Computed values

Ga3N2As (P3m1), +1% biaxial strain in the (10-10) plane
functional: HSEsol
density of states within about 0.4 eV of the Fermi level: 0.067 states/eV per atom
energy relative to the unstrained cell: 2.414 meV/atom
mean in-plane stress, positive in tension: 2.661 GPa